formula, space group, case, method, average outward displacement of the defect's nearest neighbors [Å], maximum displacement of a host atom from its unrelaxed position [Å]
Li3Pb, #225, "V(Li)^{×} center (next to 8 Li), 32-atom cell", DFT-r2SCAN, -0.139, 0.139